DFT results

A (100) slab of YRh2Zn4 intermetallic (space group P42/mnm, no. 136) (film 3.7 angstroms in thickness) was studied in r2SCAN meta-GGA, where its surface energy σ equals 1.5 J/m^2. A (110) slab of Y4ScAu5 intermetallic (space group P4/mmm, no. 123) (film 9.9 angstroms in thickness) was studied in SevenNet-l3i5 (machine-learned potential), where its surface energy σ equals 0.7 J/m^2.